Computed values

[PET-OMat-S (machine-learned potential)] Ga2InLa4 in R-3m: lowest zone-centre optic mode frequency (negative when imaginary) = 54.01 cm-1
[DFT (PBEsol)] Sn2CaK2S4 in C2/m: lowest zone-centre optic mode frequency (negative when imaginary) = 47.88 cm-1
[PET-OMat-S (machine-learned potential)] Al3NiCo4 in R3m: lowest zone-centre optic mode frequency (negative when imaginary) = 63.11 cm-1
[MACE-MPA-0 (machine-learned potential)] Co2Sc2Si in C2/c: lowest zone-centre optic mode frequency (negative when imaginary) = 116.2 cm-1
[r2SCAN meta-GGA] AuInBi in P63mc: lowest zone-centre optic mode frequency (negative when imaginary) = 21.49 cm-1
[MACE-MPA-0 (machine-learned potential)] Sn2Mn3 in R-3m (remark: not the ground state): lowest zone-centre optic mode frequency (negative when imaginary) = 65.57 cm-1
[MACE-MPA-0 (machine-learned potential)] Ni6SiS2 in I4mm: lowest zone-centre optic mode frequency (negative when imaginary) = 62.64 cm-1
[PET-OMat-S (machine-learned potential)] wolframite-type ferrous molybdate in P2/c: lowest zone-centre optic mode frequency (negative when imaginary) = 101.8 cm-1
[DFT (PBEsol)] NiCo2Ru2Si10 in C2/m: lowest zone-centre optic mode frequency (negative when imaginary) = 104.0 cm-1
[PET-OMat-S+D3(BJ) (machine-learned potential)] VTe2H in R3m: lowest zone-centre optic mode frequency (negative when imaginary) = 100.1 cm-1
[PET-OMat-S (machine-learned potential)] Bi2Ag2Ba in P21/m: lowest zone-centre optic mode frequency (negative when imaginary) = 31.03 cm-1
[DFT (PBEsol)] Ag4PdCa5 in P4/mmm: lowest zone-centre optic mode frequency (negative when imaginary) = 37.95 cm-1